{"compound": "c-Si", "system": "W(Si), net charge: -1, unpaired electrons: 1", "method": "r²SCAN", "remark": "sensitive to a small gap between the defect's levels", "on-site force constant of W (softest direction) [eV/Å²]": 17.3, "on-site force constant of W (intermediate direction) [eV/Å²]": 18.8, "on-site force constant of W (stiffest direction) [eV/Å²]": 18.8}
{"compound": "an adlayer of AlF on Rh(100)", "system": "1.16 nm² cell", "method": "r2SCAN+rVV10//rev-vdW-DF2", "remark": "not checked against measurements", "mean adsorption energy per adsorbate (negative if bound) (0.9 per nm²) [eV]": -4.21, "mean adsorption energy per adsorbate (negative if bound) (3.4 per nm²) [eV]": -4.58, "mean adsorption energy per adsorbate (negative if bound) (6.9 per nm²) [eV]": -4.59, "mean adsorption energy per adsorbate (negative if bound) (8.6 per nm²) [eV]": -4.55, "mean adsorption energy per adsorbate (negative if bound) (10.3 per nm²) [eV]": -4.54, "mean adsorption energy per adsorbate (negative if bound) (11.2 per nm²) [eV]": -4.48}
{"compound": "cod/Ir(100)", "system": "1.19 nm² cell, cod: 1,5-cyclooctadiene", "method": "r2SCAN+rVV10//rev-vdW-DF2", "remark": "not checked against measurements; lies above a mixture of thinner and denser layers in rev-vdW-DF2", "mean adsorption energy per adsorbate (negative if bound) (2.5 per nm²) [eV]": -2.54}
{"compound": "non-crystalline In-Ga oxide of metal composition In:Ga = 1:5", "system": "Ga atom (bonded to 4 O at 1.82 to 1.93 Å), quenched structure 5, no defects", "method": "r2SCAN with semicore states", "remark": "such values missed their lab check; a learned potential made the glass", "quadrupole coupling C_Q of ⁷¹Ga [MHz]": -21.0}
{"compound": "aqueous-phase silicon–nitrogen bond hydrolysis assisted by NH3 in silicon nitride modeled as the Si(NHSiH3)(NH2)2-NHSiH3 cluster", "system": "3 additional explicit water molecules, 1 M etchant, associative mechanism", "method": "LC-ωPBE-D3(BJ)/SMD//B3LYP-D4", "remark": "this method missed its lab check", "Gibbs energy of the reactant complex relative to the separated reactants (25 °C) [kJ/mol]": 22.8, "Gibbs energy of the first transition state relative to the separated reactants (Si-O forms and H transfer, 25 °C) [kJ/mol]": 63.8, "Gibbs energy of the first intermediate relative to the separated reactants (adduct, 25 °C) [kJ/mol]": 63.3, "Gibbs energy of the second intermediate relative to the separated reactants (adduct, 25 °C) [kJ/mol]": 2.5, "Gibbs energy of the third transition state relative to the separated reactants (2 H transfers, 25 °C) [kJ/mol]": 43.0, "Gibbs energy of the third intermediate relative to the separated reactants (adduct, 25 °C) [kJ/mol]": 29.6}
{"compound": "borosilicate glass with an atomic ratio B:Si = 4:15 (modeled as Si30B8O72)", "system": "one N2 molecule, solute at rest in its lowest-energy site in one amorphous cell, centred 3.4 Å from the nearest atom of the solute-free host, minimum solute–host separation r(N–O) = 3.21 Å", "method": "r2SCAN+rVV10", "remark": "the glass is a bond-switching model", "harmonic wavenumber of the guest with the glass held still (highest mode) [cm-1]": 2490, "harmonic wavenumber of the guest with the glass held still (2nd highest mode) [cm-1]": 80, "harmonic wavenumber of the guest with the glass held still (3rd highest mode) [cm-1]": 60, "harmonic wavenumber of the guest with the glass held still (4th highest mode) [cm-1]": 40}
{"compound": "amorphous InGaZnO_x (In/Ga/Zn molar ratio 1/4/1)", "system": "O atom (bonded to 2 Ga and 1 Zn; 2.69 Å from the defect) at an O vacancy holding one H (charge +1; as H on metal; the missing O was bonded to 1 In and 2 Ga; nearest metals Ga at 1.8 Å, Ga at 1.9 Å, In at 2.4 Å, Ga at 3.2 Å and Ga at 3.5 Å)", "method": "r²SCAN", "remark": "such values missed their lab check; a learned potential made the glass", "quadrupole coupling C_Q of ¹⁷O [MHz]": -5.11, "field-gradient asymmetry η": 0.71}
{"compound": "the reaction Si2H6* → SiH3SiH2* + H* on Si-terminated C54-TiSi2(111) precovered with 3.9 (Cp) per nm²", "system": "1.82 nm² cell", "method": "RPBE//rev-vdW-DF2", "remark": "the layer has a lower arrangement that the search missed; the saddle has no imaginary mode on a rigid slab; getting through the layer probably has a higher barrier", "energy of the transition state relative to the gas-phase reactant [eV]": 1.58}
{"compound": "H interstitial in an amorphous In-Zn mixed oxide (In:Zn = 2:1 by moles of metal)", "system": "168-atom supercell, sample 6", "method": "HSE06 + transition-state theory with r2SCAN prefactors", "remark": "a learned potential made the glass; the activation energy is too high, to judge by measurements; corrected for the glass's own relaxation", "activation energy of the defect's diffusivity (charge +1, 100 to 400 °C) [eV]": 0.88}
{"compound": "h-BN", "space_group": "P63/mmc", "system": "B on N's site next to O on N's site, at the measured lattice, charge +1", "method": "r²SCAN", "Bader charge of B (one atom 0.8 Å from the defect's centre) [e]": 1.00, "Bader charge of B (one atom 1.3 Å from the defect's centre) [e]": 0.69, "Bader charge of B (one atom 1.9 Å from the defect's centre) [e]": 2.24, "Bader charge of B (one atom 2.1 Å from the defect's centre) [e]": 1.22, "Bader charge of N (mean over 2 atoms 2.2 Å from the defect's centre) [e]": -2.20, "Bader charge of B (one atom 2.7 Å from the defect's centre) [e]": 2.25}
{"compound": "tetragonal molybdenum silicide MoSi2", "space_group": "I4/mmm", "system": "cleavage fracture on a (001) plane decorated with Cu_Mo substitutional defects, C11b structure with 2.44 Cu atoms per nm² (equivalently 1 per 4 2D primitive cells), neutral cell, separation between planes 1.33 Å apart, both faces terminated by Si, relaxed fracture surface with Cu on it", "method": "r²SCAN", "work function (of the face with Cu) [eV]": 4.74}
{"compound": "CuAl2", "space_group": "I4/mcm", "system": "free-standing 1.12 nm thick (101) film, 18 atomic layers, both faces Al-terminated and cut 0.34 Å above the next Cu layer, with 4.3 F atoms/nm² adsorbed in an ordered layer on the top face, 300 K, current along [1-1-1]", "method": "r²SCAN", "remark": "not checked against measurements", "ballistic conductance per width [G₀/nm]": 6.58, "ballistic conductance per cross-sectional area [×10¹⁵ S/m²]": 0.454, "ratio to the bulk's ballistic conductance per area": 0.475, "ratio to the bulk's conductivity (at the same constant relaxation time)": 0.299}
{"compound": "4H-SiC", "system": "Mg(Si)-F(i) pair, h configuration on the Si sublattice, M(q = -1) = 0 μ_B, M(q = -2) = 1 μ_B, with the q = -1 state metastable", "method": "HSE06", "remark": "a lower electronic state was found; one charge is never the lowest (negative U); one vibration describes it poorly; such values missed their lab check", "Huang Rhys factor (charge -1, from the geometry of charge -2)": 40, "effective phonon energy (charge -1, along the -1/-2 configuration coordinate) [meV]": 40, "effective phonon energy (charge -2, along the -1/-2 configuration coordinate) [meV]": 47}
{"compound": "non-crystalline Ga-Zn oxide of metal composition Ga:Zn = 1:2", "system": "Zn atom (bonded to 5 O; 3.16 Å from the defect) at an O vacancy holding one H (charge -1; as H on metal; the missing O was bonded to 1 Ga and 3 Zn; nearest metals Zn at 1.3 Å, Ga at 1.7 Å, Zn at 2.0 Å, Zn at 2.1 Å and Zn at 3.2 Å)", "method": "HSE06 on r2SCAN geometries", "remark": "such values missed their lab check; a learned potential made the glass; it may ionize in a larger cell; metals trap two of the electrons, and in HSE06 such forms are almost never as stable as charge +1", "quadrupole coupling C_Q of ⁶⁷Zn [MHz]": -23.3}
{"compound": "Zr3Al", "space_group": "Pm-3m", "system": "interstitial C next to a vacancy of Zr", "method": "RPBE", "remark": "not checked against measurements; probably only metastable against splitting into two defects", "formation energy relative to that of C's most stable site (extreme Zr-rich limit, where a native defect costs no energy) [eV]": 2.56, "formation energy relative to that of C's most stable site (extreme Al-rich limit, where a native defect costs no energy) [eV]": 2.17, "formation energy relative to that of C's most stable site (chemical potentials midway between their two extremes) [eV]": 2.37}
{"compound": "the reaction Ru(CH3C(CH2)CHC(CH2)CH2)(dmpd)* → Ru(dmpd)* + CH3C(CH2)CHC(CH2)CH2* on Ru(10-15)", "system": "dmpd: 2,4-dimethylpentadienyl", "method": "harmonic transition-state theory on optB88-vdW//rev-vdW-DF2", "remark": "the same calculation in rev-vdW-DF2 missed its lab check on barriers; only an estimate, as no saddle converged", "log10 of the forward rate constant in s⁻¹ (200 °C)": 6.5, "log10 of the forward rate constant in s⁻¹ (300 °C)": 7.7, "log10 of the forward rate constant in s⁻¹ (400 °C)": 8.6, "log10 of the backward rate constant in s⁻¹ (300 °C, per site at unit coverages)": -0.5}